With r2SCAN meta-GGA, we obtain for CuBaTe$_{2}$O$_{7}$ (space group No. 40) a compliances at 0 K (S11) of 4.87 1/TPa, a compliances at 0 K (S22) of 12.5 1/TPa, a compliances at 0 K (S33) of 4.26 1/TPa, a compliances at 0 K (S12) of -2.67 1/TPa, a compliances at 0 K (S13) of -0.86 1/TPa and a compliances at 0 K (S23) of -0.81 1/TPa.